formula; symmetry; system; functional; remark; result
silanol-terminated SiO2 (α-cristobalite, (101) face) with 4.9 single ≡Si–OH sites per nm²; -; "Hf atom (in C7H12HfNS; bonded to N, 5 C and S, and to O of the surface) of the adsorbed product of the step O-Hf(C5H5)(NMe2)2* + H2S → O-Hf(C5H5)(NMe2)(SH)* + HNMe2 (earlier: HfCp(NMe2)3 binds at O-H and loses NMe2 as HNMe2), coverage 0.61 per nm²"; r2SCAN ΔSCF on r2SCAN+rVV10 geometries; "its lab check passed, but had no case like this; its calibration, in a metal, may not carry over; the product may have lower forms; less sure for a transition metal in a compound"; Hf 4f7/2 binding energy (referenced to the vacuum level of the adsorbate-free surface, calibrated to one measured line) 21.68 eV
AlNi; No. 221; Ti substituting for Ni at the (112) antiphase boundary, with a shift of 1/2[11-1]; RPBE on r2SCAN geometries; "not checked against measurements; may be too low, as whole planes slid"; ΔE_seg (site adjacent to the fault plane, nearest position, negative = segregation favored) -1.069 eV
the gas-phase dissociative ionization e⁻ + AlH2(NHtBu) → AlH(NHtBu) + H⁺ + 2 e⁻; -; -; r2SCAN-D4//ωB97X-D3(BJ); not checked against measurements; 0 K thermochemical threshold energy 17.04 eV
amorphous Al2O3 between Mo(110) electrodes with 6.2 more O per nm²; -; "O atom (bonded to 2 Al at 1.69 to 1.72 Å with an angle of 141°; 2.5 Å from the defect's centre; 2.6 Å into the amorphous Al2O3 from the electrode's outer plane) at a Mo vacancy (0.3 Å outside the electrode's outer plane) in a stack"; DFT (r2SCAN); "one small model of the interface; the stack has a lower, rebuilt form"; "q_Bader(O) in the ground state -1.68 e; number of extra electrons on the core-ionised atom in bands within approximately 1 eV of the Fermi level 0.00"
bixbyite In2O3; Ia-3; C on O's site next to N on O's site, charge +3, atom: In with 3 O at 2.16 to 2.34 Å and 1 N at 2.24 Å, 1.6 Å from the defect; HSE06 ΔSCF on r2SCAN geometries; such values missed their lab check, which had only other elements; "In 3d XPS chemical shift vs. the equivalent site in the defect-free crystal 0.76 eV; In 3d core-level binding energy shift relative to the average over In sites in the perfect crystal 0.78 eV"
amorphous indium-gallium oxide (3:1 In:Ga); -; "Ga atom (bonded to 4 O; 3.79 Å from the defect) at an O vacancy holding one H (charge +1; as H on metal; the missing O was bonded to 3 In and 1 Ga; nearest metals In at 2.1 Å, In at 2.4 Å, In at 2.5 Å, Ga at 3.2 Å and Ga at 3.4 Å)"; LAK on r2SCAN geometries; "such values missed their lab check; a learned potential made the glass; includes a lasting rearrangement of the glass"; nuclear quadrupole coupling constant C_Q of ⁷¹Ga -9.6 MHz
bilayer of α-In2Se3-type In2S3 (fourfold side up) on α-In2Se3-type In2S3 (fourfold side down) midway between AbBcA BcAaB and AbBcA CaBbC stacking; -; sites lettered from the bottom, anions in capitals; optB86b-vdW; "not checked against measurements; sensitive to the choice of valence shells"; "energy relative to AbBcA BcAaB stacking 25.99 meV per unit cell; interlayer distance between facing atomic planes 3.042 Å"
antipolar orthorhombic (Pbca) Hf0.5Zr0.5O2 doped with 12.5 cat.% Dy, charge-compensated by oxygen vacancies on 3.12% of the O sites; -; stress-free, one quasi-random Hf14Zr14Dy4O62 cell; DFT-PBEsol; not checked against measurements; ΔE relative to the polar Pca2_1 phase -0.3 meV per formula unit
amorphous InGaZnO_x (In/Ga/Zn molar ratio 1/1/4); -; "O atom (neighbours Zn at 1.92 Å (which has 4 O), Zn at 2.00 Å (4 O), Zn at 2.01 Å (4 O), Zn at 2.05 Å (4 O); 2.42 Å from the defect) at an O vacancy (charge +2; the missing O was bonded to 1 Ga and 3 Zn; nearest metals Zn at 2.2 Å, Zn at 2.4 Å, Ga at 2.4 Å, Zn at 2.6 Å and Ga at 3.1 Å)"; r2SCAN with half a core hole; "such values missed their lab check; a learned potential made the glass"; "O K-edge NEXAFS onset shift referenced to the same atom without the defect -0.02 eV; change in oxygen K-edge X-ray absorption centroid energy from that of the same atom without the defect -0.29 eV"
the reaction Al(CH3)2* + MoCl4* → Al(CH3)2Cl* + MoCl3* on Mo(111); -; -; optB88-vdW//rev-vdW-DF2; this method puts whole depositions too far uphill; energy change of the surface reaction, each species adsorbed on its own -1.94 eV
underdense amorphous InGaZnO4 of density 4.75 g/cm³; -; "O atom (bonded to 2 Ga and 1 Zn; 2.92 Å from the defect) at interstitial H (charge -1; as a hydroxyl; nearest metals Ga at 2.4 Å, In at 2.5 Å, In at 2.6 Å, In at 2.8 Å and Ga at 3.0 Å)"; HSE06 on r2SCAN geometries; "such values missed their lab check; a learned potential made the glass; it may ionize in a larger cell; metals trap two of the electrons, and in HSE06 such forms are almost never as stable as charge +1"; NQCC C_Q for ¹⁷O 4.64 MHz
wurtzite GaN; -; interstitial Mo atom (Mo(i)), net spin 2 μB at charge +4 and 3 μB at charge +3, in a metastable form at charge +4; DD-r2SCAN; -; "mass-weighted displacement ΔQ between charge states +4 and +3 2.47 amu^½ Å; largest shift in atomic position between the relaxed +4 and +3 charge states 0.15 Å"